Computed values

According to DFT (r2SCAN), an In atom (bonded to 6 O; 2.90 Å from the defect) at two interstitial H from a split H2 (charge 0; as one H on metal and a hydroxyl; the metals nearest to either H are In at 1.7 Å, In at 2.7 Å, In at 2.8 Å, In at 2.9 Å and In at 3.2 Å) in amorphous In2O3 (a-In2O3) (remark: such values missed their lab check, which had only other elements; a learned potential made the glass; includes a lasting rearrangement of the glass) has a quadrupole coupling C_Q of ¹¹⁵In of 157 MHz and a field-gradient asymmetry η of 0.74.
At the DFT (PBEsol) level, a (001) superlattice of perovskite BaTiO3 and BaZrO3 (1 and 1 cation planes in turn, stress-free, space group Amm2, pseudocubic axes a ≤ b) (remark: the same calculation in r2SCAN+rVV10 missed its lab check; the cell is polar, so this may be a frozen ferroelectric's response; its symmetry isn't settled) shows a soft-mode frequency along a of 120 cm-1, a soft-mode frequency along b of 120 cm-1, a soft-mode frequency along c of 124 cm-1, a soft-mode share of the ionic permittivity along a of 0.24, a soft-mode share of the ionic permittivity along b of 0.24 and a soft-mode share of the ionic permittivity along c of 0.48.
According to RPBE, cubic ruthenium (Ru) (space group Fm-3m, No. 225) (in tension along [110], other stresses relaxed) (remark: not checked against measurements; in r2SCAN an instability sets in before the peak) has an engineering tensile strain at the peak stress of 15 %.
At the hybrid DFT (HSE06) level, a pair made of a Ca-for-Hf substitution and interstitial Cu in monoclinic hafnium oxide (charge 0, spin 1/2, about C1 symmetry, nucleus: O with 1 Cu at 1.90 Å, 2 Hf at 2.06 to 2.14 Å and 1 Ca at 2.33 Å, 1.9 Å from the atom with the most spin) shows a principal ¹⁷O hyperfine value (smallest in size) of -29.0 MHz, a principal ¹⁷O hyperfine value (middle in size) of -29.4 MHz, a principal ¹⁷O hyperfine value (largest in size) of -73.4 MHz and a core-polarization part of the isotropic ¹⁷O hyperfine coupling of 11.4 MHz.
According to DD-r²SCAN, Be on B's site next to interstitial H in BN (space group F-43m) (in its lowest form at each charge) (remark: the pair may not be bound; not checked against measurements) has a relaxation volume (charge -2, Fermi level at the valence band top) of 7.9 Å³, a relaxation volume (charge -2, Fermi level at the conduction band bottom) of 6.7 Å³, a slope of the formation energy with tensile biaxial strain in the (001) plane (charge -2, Fermi level at the valence band top, minimum over orientations) of -326 meV/%, a slope of the formation energy with tensile biaxial strain in the (001) plane (charge -2, Fermi level at the valence band top, maximum over orientations) of -301 meV/%, a slope of the formation energy with tensile strain under uniaxial stress along [110] (charge -2, Fermi level at the valence band top, minimum over orientations) of -198 meV/% and a slope of the formation energy with tensile strain under uniaxial stress along [110] (charge -2, Fermi level at the valence band top, maximum over orientations) of -131 meV/%.
According to DFT (r2SCAN), a single C atom inserted into amorphous Ta4N (mean over cells) (remark: not checked against measurements; a cell of the glass isn't fully settled; the settled glass's own saddles weren't calculated, which makes the barrier unsure; a most stable site has a host atom moved to another place, and a lower one may have been missed; the glass itself settled at a site, which makes this unsure; a learned potential made the glass) has a zero-point correction to the activation energy of diffusion of -0.02 eV.
At the r²SCAN with HSE06 band edges level, a Pt-for-Pb substitution in tetragonal lead titanate (space group P4mm, No. 99) (remark: spin-orbit coupling matters here, and is left out; less sure for a partly filled d or f shell; a charge may not be stable; the host's gap is unsure) shows a transition level above valence band (+2/+1) of 0.17 eV, a transition level below conduction band (+2/+1) of 2.89 eV, a transition level above valence band (+1/0) of 0.27 eV and a transition level below conduction band (+1/0) of 2.79 eV.
At the DFT (r2SCAN) level, SiGe (F-43m) with Be on 6.25% of the Ge sites (1.5×10²¹ cm⁻³) (ordered alloy, periodic array of neutral dopants, at the undoped r2SCAN lattice, no spin-orbit coupling) (remark: not checked against measurements) shows a number of free holes per dopant of 2.
At the DFT (r2SCAN) level, P at the coincidence interface of W(001) with TiN(001) (most stable interstitial site, one solute atom per 0.80 nm², matched at 8:9 surface cells, rotated by 45°, TiN strained by -0.2% and -0.2%) (remark: not checked against measurements; an idealized interface, with no sites tried inside the TiN) shows a segregation energy from a substitutional site in bulk W (negative if bound) of -3.25 eV.
According to harmonic transition-state theory on optB88-vdW//rev-vdW-DF2, the bond scission of adsorbed CH3C(CH2)OH that gives CH3C(CH2)O* and H* on platinum (111) (remark: the same calculation in rev-vdW-DF2 missed its lab check on barriers) has a log10 of the forward rate constant in s⁻¹ (200 °C) of 6.8, a log10 of the forward rate constant in s⁻¹ (300 °C) of 7.8, a log10 of the forward rate constant in s⁻¹ (400 °C) of 8.5, a log10 of the backward rate constant in s⁻¹ (300 °C, per site at unit coverages) of 7.2 and a log10 of the reaction probability per collision from the gas (300 °C) of 0.0.
According to RPBE//r²SCAN+rVV10, the etch step *AuF + *F → AuF2(g) (the Au is an adatom, and takes F from the terrace) on Au(111) with 3.4×10¹⁴ F/cm² on its terrace (1.16 nm² cell) (remark: not checked against measurements; the open-shell product is less sure) has a reaction energy (to the separated products) of 0.72 eV and a desorption energy of the gaseous product of 1.29 eV.
At the DFT (PBEsol) level, the band of the symmetric Si-C stretch of CH3 bonded to Si (one mode per cell) at the reacting site after the step SiMe3(NMe2) → SiMe3* + NMe2* on clean Cu(100) surface (1.0 nm² cell) (remark: not checked against measurements; the product may have lower forms) shows an infrared intensity (per cell, field normal to the surface) of 5.0 km/mol.
At the hybrid DFT (HSE06) level, O interstitial near the amorphous HfO2/amorphous InGaZn4O7 interface (0.1 Å into the amorphous InGaZn4O7 from interface 2, bonded to 2 O at charge +2, bonded to 1 Ga + 1 Hf + 1 Zn at charge -2) (remark: one site in one model; this method missed its lab check) shows an effective correlation energy U (charge +1) of 1.32 eV and an effective correlation energy U (charge 0) of 0.60 eV.
According to ωB97M-V with measured sublimation enthalpies, the reaction 1/2 [NiCl2]2(g) + 2/3 SiH3CH3(g) → Ni(s) + 2/3 SiCl3CH3(g) + H2(g) (remark: this method missed its lab check) has a reaction enthalpy at 298 K of -2.36 eV.
According to r²SCAN+rVV10, the band of the Mo-Cl stretch of Cl bonded to Mo (one mode per cell) at the reacting site after the step O-H* + (O)2MoCl3* → (O)3MoCl2* + HCl (earlier: MoCl5 binds at O-H and loses Cl as HCl, then the grafted group loses Cl as HCl to another O-H) on amorphous SiO2 with 4.1 OH per nm² (1.5 nm² cell) (remark: one small patch, and a learned potential made the glass; the product may have lower forms; less sure, as it couples to atoms that were held) has a share of the named motion in the band of 77 %.
According to HSE06 on r²SCAN geometries, a Zn atom (bonded to 4 O; 3.42 Å from the defect) at interstitial H (charge -1; as H on metal; nearest metals Ga at 1.5 Å, Zn at 2.8 Å, Zn at 2.9 Å, Ga at 3.1 Å and Ga at 3.2 Å) in amorphous Ga-Zn-O with Ga:Zn = 1:1 (remark: such values missed their lab check; a learned potential made the glass; usually not the lowest form at this charge; the sign means little, as η is near 1) has a quadrupole coupling C_Q of ⁶⁷Zn of -14.3 MHz.
According to r²SCAN + T-matrix and Boltzmann transport, S on Sb's site in AlSb (space group F-43m) (charge +1, no free-carrier scattering, 1e20 defects/cm³) (remark: this method missed its lab check on dopants that give free carriers; the defect's scattering is probably a little low) has a lattice thermal conductivity at 300 K (with only the defect's force-constant change) of 39.4 W/(m K).
At the DFT (r2SCAN) level, F migration by the interstitial mechanism in TaB2 (space group P6/mmm) (at the highest saddle for diffusion within the (001) plane, F next to 2 B) (remark: the real crystal is probably full of vacancies, unlike this ideal one) shows a shortest F-B distance of 1.54 Å, a distance of F from the nearest ideal B site of 1.17 Å and a length of F's hop of 0.93 Å.
At the harmonic transition-state theory on rev-vdW-DF2 level, SiFN(CH3)2* dissociation into N(CH3)2* and SiF* on the Si/Ti-terminated Ti5Si3(0001) surface (remark: this method missed its lab check on barriers; the program warned about an electronic state) shows a log10 of the forward rate constant in s⁻¹ (200 °C) of -0.1, a log10 of the forward rate constant in s⁻¹ (300 °C) of 2.3, a log10 of the forward rate constant in s⁻¹ (400 °C) of 4.0 and a log10 of the backward rate constant in s⁻¹ (300 °C, per site at unit coverages) of 3.4.
According to G0W0@ωB97X-D3(BJ)//ωB97X-D3(BJ), gaseous HfCp(OMe)2 (name: (cyclopentadienyl)dimethoxohafnium) (remark: not checked against measurements) has a binding energy of occupied level 13 (counted from the highest, with levels of like energy grouped) of 17.6 eV, a binding energy of occupied level 14 (counted from the highest, with levels of like energy grouped) of 18.0 eV, a binding energy of occupied level 15 (counted from the highest, with levels of like energy grouped) of 21.6 eV, a binding energy of occupied level 16 (counted from the highest, with levels of like energy grouped) of 22.5 eV, a binding energy of occupied level 17 (counted from the highest, with levels of like energy grouped) of 26.9 eV and a binding energy of occupied level 18 (counted from the highest, with levels of like energy grouped) of 29.7 eV.
At the hybrid DFT (HSE06) level, Pt on P's site in free-standing monolayer phosphorene (remark: depends on the cell's size; the same atoms are lower as another defect; a hybrid suits the metal reservoir poorly; not checked against measurements) shows a formation energy when neutral (from fcc Pt and black P) of 0.64 eV and a formation energy when neutral (with P from the monolayer itself and the rest from the elements) of 0.65 eV.
At the binary-encounter-Bethe (BEB) theory on G0W0 levels//ωB97X-D3(BJ) level, gaseous ZrMeCl3 (name: trichloro(methyl)zirconium) (remark: not checked against measurements) shows an electron-impact ionization rate coefficient (Maxwellian electrons, kT = 2 eV) of 3e-16 m³/s, an electron-impact ionization rate coefficient (Maxwellian electrons, kT = 3 eV) of 3.1e-15 m³/s, an electron-impact ionization rate coefficient (Maxwellian electrons, kT = 5 eV) of 2.3e-14 m³/s and an electron-impact ionization rate coefficient (Maxwellian electrons, kT = 10 eV) of 1.2e-13 m³/s.
According to LAK ΔSCF on r²SCAN geometries, a Ga atom (neighbours O at 1.89, 1.89, 1.94, 2.04 and 2.04 Å; nearest metal Ga at 3.08 Å; 3.77 Å from the defect) at interstitial H (charge +1; as a hydroxyl; nearest metals In at 2.6 Å, In at 2.8 Å, In at 2.8 Å, Ga at 3.3 Å and In at 3.6 Å) in amorphous In-Ga oxide (In:Ga = 2:1) (remark: not checked against measurements; a learned potential made the glass; without the cell's charged background, about 0.2 eV higher per unit of positive charge) has a core-level Ga 2p binding-energy shift (relative to its element's mean in the defect-free film) of 0.14 eV.
At the DFT (r2SCAN) level, hexagonal ZnO (P63mc) in which Ge substitutes for 2.08% of the Zn (dopant concentration 8.8×10²⁰ cm⁻³) (periodic array of neutral dopants, at the undoped r2SCAN lattice, site symmetry 3m, no spin-orbit coupling) (remark: the same calculation in HSE06 missed its lab check) shows an optical effective mass of the electrons of 0.528 m_e and a unscreened plasma energy of 2.15 eV.
At the DFT (r2SCAN) level, substitutional antimony on an tantalum site in a-Ta4N (mean over sites) (remark: not checked against measurements; a learned potential made the glass) shows a substitution energy (against bulk Sb and bulk Ta) of 1.40 eV.
According to DFT (r2SCAN), interstitial hydrogen near the interfaces of SiO2 with the two polar faces of 4H-SiC (model 3) (0.1 Å into the amorphous SiO2 from interface 2, the C face, (000-1), of 4H-SiC against SiO2, bonded to 1 C at charge +1, bonded to 1 Si at charge -1, Fermi level at the VBM of 4H-SiC, against H2 molecules) (remark: one site in one model; its depth differs with its charge; not checked against measurements) has a formation energy (charge -1) of 3.31 eV.
According to DFT (r2SCAN), an O vacancy holding one H in amorphous In-W oxide (In:W = 5:1) (Fermi level at the conduction band minimum, against ½O2 and ½H2) (remark: a learned potential made the glass; not checked against measurements; single trapped electrons weren't searched, and may be lower in hybrids) has a standard deviation over sites of the formation energy (charge +1) of 0.40 eV.
According to PBEsol on HSE06 geometries, Ag on Zn's site next to Li on Zn's site in wurtzite ZnO (space group P63mc) (charge -1, spin 1/2, about Cs symmetry, nucleus: O with 3 Zn at 1.93 to 1.97 Å and 1 Ag at 2.09 Å, 2.09 Å from the atom with the most spin) has an isotropic ¹⁷O hyperfine coupling a of -8.35 MHz, an axial ¹⁷O hyperfine coupling b (A∥ = a + 2b) of -18.0 MHz, a quadrupole coupling eQVzz/h of ¹⁷O of -1.15 MHz and a net spin on the atom (in its Voronoi cell) of 0.111 electrons.
According to PBEsol on r²SCAN+rVV10 geometries, (Na, Ta) co-substituted perovskite SrTiO3 (2 Na on Sr sites and 2 Ta on Ti sites per 8 formula units) (one quasi-random cell, stress-free, space group Cm, pseudocubic axes a ≤ b ≤ c) (remark: not checked against measurements) has a mean Born effective charge of Ti along a of 6.70 e, a mean Born effective charge of Ti along b of 6.87 e, a mean Born effective charge of Ti along c of 6.87 e, a mean Born effective charge of Ta along a of 7.71 e, a mean Born effective charge of Ta along b of 8.04 e and a mean Born effective charge of Ta along c of 8.04 e.
According to r²SCAN molecular dynamics, the recoil ejection of Al from the surface of AlN(10-10), with one F on each top Al and one H on each top N (kick along the outward normal to the Al atom, which has 4 Al-N bonds to the surface and lies 2.45 Å below the highest atom, 0.93 nm² cell at 0 K, one trajectory after a recoil of 23.61 eV) has a force pulling the Al back (at 4.21 fs) of 6.11 eV/Å, a force pulling the Al back (at 8.71 fs) of 4.85 eV/Å, a force pulling the Al back (at 12.7 fs) of 4.62 eV/Å, a force pulling the Al back (at 17.81 fs) of 5.45 eV/Å, a force pulling the Al back (at 23.41 fs) of 4.73 eV/Å and a force pulling the Al back (at 28.55 fs) of 4.49 eV/Å.
At the transition-state theory on PBEsol level, a single Ag adatom on W(211) (remark: the same calculation in r2SCAN+rVV10 missed its lab check on barriers; the search for paths was incomplete; a saddle lies slightly off the traced path) shows a rate per path of hopping in the second easiest direction (25 °C) of 0.35 s⁻¹, a rate per path of hopping in the second easiest direction (100 °C) of 120 s⁻¹, a rate per path of hopping in the second easiest direction (250 °C) of 88000 s⁻¹ and a rate per path of hopping in the second easiest direction (400 °C) of 3.5e+06 s⁻¹.
At the LAK on r²SCAN geometries level, a Zn atom (bonded to 5 O; to 4 O without the defect; 2.56 Å from the defect) at interstitial H (charge +1; as a hydroxyl; nearest metals Zn at 2.6 Å, In at 2.6 Å, In at 2.7 Å, In at 2.7 Å and In at 2.8 Å) in amorphous mixed oxide of indium, gallium and zinc in the atomic proportions 5:1:3 (remark: such values missed their lab check; a learned potential made the glass) shows a quadrupole coupling C_Q of ⁶⁷Zn of 29.9 MHz.